| Crystal | Symmetry | System | Method | Remark | ⁷³Ge isotropic HF parameter a [MHz] | ⁷³Ge dipolar hyperfine constant T (A∥ = a_iso + 2T) [MHz] |
|---|---|---|---|---|---|---|
| diamond-cubic Ge | Fd-3m | Co on Ge's site, at the measured lattice, charge -2, spin 3/2, about Td symmetry, nucleus: Ge with 4 Ge at 2.44 to 2.46 Å, 10.11 Å from the atom with the most spin, mean of 12 alike | DD-PBE0 on HSE06 geometries | the isotropic part lacks core polarization | -1.34 | -0.07 |
| rutile GeO₂ | - | substitutional Tc impurity at the Ge site, charge 0, spin 3/2, about D2h symmetry, nucleus: Ge with 6 O at 1.86 to 1.91 Å, 3.46 Å from the atom with the most spin, mean of 4 alike | DD-PBE0 on HSE06 geometries | the isotropic part lacks core polarization | -1.65 | -0.14 |
| zinc-blende SiGe | F4̄3m | substitutional S impurity at the Si site, an ordered alloy, charge +1, spin 1/2, about Td symmetry, nucleus: Ge with 4 Si at 2.40 to 2.41 Å, 3.83 Å from the atom with the most spin, mean of 12 alike | DFT-HSE06 | the isotropic part lacks core polarization | -7.54 | -0.33 |